| formula | symmetry | case | method | density of states N(E) averaged over approximately E_F ± 0.4 eV [states/eV per atom] | spin polarisation near the Fermi level [%] | total magnetic moment per cell [μ_B] | maximum site-projected spin moment [μ_B] |
|---|---|---|---|---|---|---|---|
| Fe3CrTa4 | P4/mmm | neutral Ta vacancy (next to 8 Fe), 32-atom cell | PBEsol | 0.803 | 19.34 | 2.579 | 0.668 |